| Compound | Space group | Case | Method | Remark | Result |
|---|---|---|---|---|---|
| C1 Zr1 | Fm-3m, no. 225 | vacancy-mediated Os diffusion, replacing carbon, with a carbon-site vacancy as its partner | optB86b-vdW on r2SCAN geometries | not checked against measurements; activation energies built on it missed their lab check | activation energy for migration in three dimensions 2.25 eV; peak energy of the highest impurity–vacancy exchange step, measured from the most strongly bound impurity–vacancy pair 2.24 eV |
| HfN | Fm-3m | Bi migration by the vacancy mechanism, on N's site, paired with a vacancy of N | PBEsol on r2SCAN geometries | not checked against measurements; activation energies built on it missed their lab check | activation energy for migration in three dimensions 3.22 eV; peak energy of the highest impurity–vacancy exchange step, measured from the most strongly bound impurity–vacancy pair 2.98 eV |
| wurtzite ZnO | P63mc | Sc migration by the vacancy mechanism, path: the lowest for long-range travel within one plane, on Zn's site, paired with a vacancy of Zn, charge -1 | DFT-HSE06 | not checked against measurements | E_mig 1.24 eV |
| CaF2 | Fm-3m | N migration by the interstitial mechanism, path: the lowest for long-range travel, charge +1 | DFT-r2SCAN | not checked against measurements | E_mig 0.68 eV; migration volume (positive if pressure raises the barrier) -0.6 Å^3 |
| diffusion of the interstitial B along the coincidence interface of Al3Sc(111) with Ti-terminated TiN(111) | - | periodic interface cell with 1:4 surface cells, 0° between the lattices, TiN strain -3.4% × -3.4% | DFT-PBEsol | the same calculation in r2SCAN missed its lab check; an idealized interface | migration barrier along [10-1] 1.42 eV; migration barrier along [-12-1] 1.42 eV; excess migration barrier over bulk for the easiest direction -0.22 eV; migration barrier in the easiest direction minus the bulk's, plus the segregation energy -0.72 eV |
| Ni3 Si1 | Pm-3m, no. 221 | vacancy-mediated Y diffusion, replacing nickel, with a nickel-site vacancy as its partner | optB86b-vdW on r2SCAN geometries | not checked against measurements; activation energies built on it missed their lab check | activation energy for migration in three dimensions 1.89 eV; peak energy of the highest impurity–vacancy exchange step, measured from the most strongly bound impurity–vacancy pair 1.89 eV |
| Mo3 Si1 | Pm-3n, no. 223 | migration of the Mo vacancy, self-diffusion | PBEsol on r2SCAN geometries | not checked against measurements; an upper bound; activation energies built on it missed their lab check | activation energy for migration in three dimensions 3.20 eV |
| N1 Ta1 | P-62m, no. 189 | interstitial Ti diffusion | optB86b-vdW on r2SCAN geometries | not checked against measurements | migration energy along [001] 1.20 eV; activation energy for migration in three dimensions 1.22 eV |
| Nb2N | P-31m | Ca migration by the vacancy mechanism, on Nb's site, paired with a vacancy of Nb | PBEsol on r2SCAN geometries | not checked against measurements; activation energies built on it missed their lab check | migration barrier within the (001) plane 3.62 eV; upper bound on the migration barrier for three-dimensional diffusion 3.85 eV; peak energy of the highest impurity–vacancy exchange step, measured from the most strongly bound impurity–vacancy pair 1.85 eV |
| Al3 Ni2 | P-3m1, no. 164 | vacancy-mediated Ru diffusion, replacing aluminum, with an aluminum-site vacancy as its partner | optB86b-vdW on r2SCAN geometries | not checked against measurements; activation energies built on it missed their lab check | migration barrier within the (001) plane 1.38 eV; upper bound on the migration barrier for three-dimensional diffusion 1.45 eV; peak energy of the highest impurity–vacancy exchange step, measured from the most strongly bound impurity–vacancy pair 1.40 eV |
| RhAl | Pm-3m | Zn migration by the vacancy mechanism, on Rh's site, paired with a vacancy of Rh | DFT-r2SCAN | not checked against measurements; an upper bound; activation energies built on it missed their lab check | activation energy for migration in three dimensions 3.61 eV; peak energy of the highest impurity–vacancy exchange step, measured from the most strongly bound impurity–vacancy pair 1.29 eV |
| Al1 C1 Ti2 | P63/mmc, no. 194 | interstitial In diffusion | optB86b-vdW on r2SCAN geometries | not checked against measurements | migration barrier within the (001) plane 0.77 eV; upper bound on the migration barrier for three-dimensional diffusion 9.01 eV; highest saddle-point energy along the In diffusion path relative to bulk In 1.64 eV |